Simulation summary

r²SCAN predicts that Sr3Ni2Sn4 [C2/m] has a ρ × λ (worst axis) of 43.4 ×10⁻¹⁶ Ω m².

r²SCAN+rVV10 gives Zn₂(BO₃)(OH)·H₂O [P1] an atomic volume of 11.1 A^3/atom.

r²SCAN shifted to the HSE06 gap predicts that Fe₂Ag₂Sr₃O₅S₂ [I4/mmm] has a long-wavelength refractive index of 2.42, an optical permittivity ε_opt of 5.84, an optical constant n at 589 nm of 2.64, a zero-frequency electronic birefringence Δn(0) of 0.040, an optical anisotropy Δn (589 nm) of 0.003 and an E_onset (direct absorption, α = 1/μm) of 2.56 eV.

r²SCAN+rVV10 shifted to the HSE06 gap gives Ti₂Se₉ [P1̄] a computed optical absorption onset relative to Eg of 0.07 eV, an E_onset (direct absorption, α = 10/μm) of 1.77 eV, an α at 589 nm (direct transitions only) of 4.3 per μm and an ideal PCE at 0.5 μm absorber thickness (direct transitions only) of 30.4 %.

r²SCAN+rVV10 predicts that B₂S₃ (boron sulfide) [P2₁/c] has a B 2p orbital occupancy per atom of 2.3, a S 3p orbital occupancy per atom of 4.2 and a normalized first moment of the occupied S 3p projected density of states about the VBM of -2.75 eV.

r²SCAN predicts that Ag₅PtLa₆ [Cmmm] has a computed band gap Eg of 0.00 eV.

r²SCAN gives In₆RhGe₂ [P6̄2m] a minimum Rh–In interatomic distance of 2.80 angstrom and a minimum In–Ge interatomic distance of 2.83 angstrom.

r²SCAN predicts that Cs₂PuO₄H₂ [P1̄] has a mh* along a of 2.9 m_0.

r²SCAN predicts that Na2LiBe2H7 [P-421m] has a shear modulus of elasticity of 18.1 GPa, a modulus of elasticity of 44.6 GPa, a transverse contraction ratio of 0.23, a density of 1.07 g/cm^3, a K of 27.7 GPa and a universal anisotropy index A^U of 0.17.

r²SCAN+rVV10 predicts that AgOCN (silver cyanate) [P2₁/m] has an electron DOS effective mass of 1.8 m_0, an electron effective density of states (Nc) at 300 K of 6e+19 per cm³, a spacing of the two lowest CBs of 0.25 eV, a hole effective mass mh* of 1.6 m_0, a DOS effective mass m*_DOS (holes) of 3.5 m_0 and an effective valence band density of states (300 K) of 1.7e+20 per cm³.

r²SCAN+rVV10 predicts that AmAl₂Se₄ [Cccm] has an Al 3p orbital occupancy per atom of 1.6, an Am 6d orbital occupancy per atom of 1.4, an Am 5f orbital occupancy per atom of 7.0, a normalized first moment of the occupied Am 5f projected density of states about the VBM of -0.16 eV, a Se 4p orbital occupancy per atom of 4.6 and a normalized first moment of the occupied Se 4p projected density of states about the VBM of -4.08 eV.

r²SCAN predicts that GaInF₄ [C2/c] has a single-crystal elastic constant C44 of 52.7 GPa, a single-crystal elastic constant C55 of 20.3 GPa, a single-crystal elastic constant C66 of 26.2 GPa, a single-crystal elastic constant C15 of 7.7 GPa, a single-crystal elastic constant C25 of 2.0 GPa and a single-crystal elastic constant C35 of -14.3 GPa.